Simulation summary

DFT-r2SCAN predicts that Ag2NiMn2S6 [C2/m] has a mean spins with what they induce (Ni) of 1.72 μB and a mean spins with what they induce (Mn) of 2.99 μB.
DFT-r2SCAN gives monoclinic CsVP2S7 [C2, #5] a mean spins with what they induce (V) of 2 μB.
DFT-r2SCAN gives hexagonal SnVSe2 (tin vanadium selenide) [P-6m2, #187] a mean spins with what they induce (V) of 1.09 μB.
DFT-r2SCAN gives orthorhombic FrIrTeO6 [Imma, #74] (remark: With all its spins parallel, the crystal lies 35 meV per spin above this order in r2SCAN, which is far more than in the model. So its spins don't follow the model, and none of these values can be relied on) a mean spins with what they induce (Ir) of 1.61 μB.
r2SCAN+U+rVV10 gives NaFeI4 [I-4] a mean spins with what they induce (Fe) of 5 μB.
r2SCAN+U gives monoclinic Mn2SnF8 (manganese tin fluoride) [C2/m, #12] a mean spins with what they induce (Mn) of 5 μB.
r2SCAN+U gives orthorhombic MnTi2NbO8 (manganese titanium niobium oxide) [Cmmm, #65] a mean spins with what they induce (Mn) of 4 μB.
DFT-r2SCAN predicts that tetragonal Ba2CuRuO6 (barium copper ruthenium oxide) [I4/mmm, #139] has a mean spins with what they induce (Cu) of 0.96 μB and a mean spins with what they induce (Ru) of 1.94 μB.